First-principles data

crystal  case  theory  integrated spin density summed over all Hf sites [electrons]  integrated spin density summed over all Nb sites [electrons]  integrated spin density summed over all O sites [electrons]  integrated spin density summed over all Si sites [electrons]
monoclinic hafnium oxide  Nb–Si complex (Nb_Hf–Si_Hf), charge 0, spin 1/2, about C1 symmetry  HSE06 hybrid DFT  0.04  0.77  0.19  0.00